Calculated properties

Crystal; Space group; System; Functional; Remark; Calculated bandgap energy [eV]; observed
SiGeO₄; I4̄, #82; 1/1 superlattice; HSE06 hybrid DFT; doubtful: two programs disagree under PBEsol; 6.8; -
Zr2NbVC2N2; P2/m; 2 + 2 superlattice; DFT (PBEsol); -; 0.0; -
B2 MnNi; Pm3̄m, #221; -; r2SCAN-L; -; 0.0; MnNi (L1_0, P4/mmm): band gap 0 eV (a metal, no gap)
Cd₂SeS; P3m1, #156; 3/3 superlattice; GLLB-SC; -; 1.6; -
RuFeP₂; Imm2, #44; -; DFT (PBEsol); -; 0.0; -
HgAs2; P63/mmc; -; r2SCAN meta-GGA; -; 0.0; -
KNaNb2O6; Pmma; 2 + 2 superlattice; HSE06 hybrid DFT; -; 2.9; -
CdZnHg₂S₄; Cm, #8; 1/1 superlattice; GLLB-SC; -; 1.2; -
L21 Co₂FeSi; -; -; r2SCAN-L; -; 0.0; -
TiGaRuIr; P3m1; 3 + 3 superlattice; HSE06 hybrid DFT; -; 0.0; -
AuAgK₂Rb₂P₂; C2, #5; 1/1 superlattice; PBE0; -; 2.4; -
Nb₂Ti; Cmcm, #63; -; HSE06 hybrid DFT; -; 0.0; -